DFT results

According to DFT-PBEsol, WC-type tantalum carbide (under 3 GPa) has a theoretical band gap E$_{g}$ of 0.00 eV.
At the SevenNet-0+D3(BJ) (machine-learned potential) level, tetragonal HfZrSe$_{4}$ (space group I$\bar{4}$m2) shows an elastic stiffness constant C$_{44}$ of 15.01 GPa.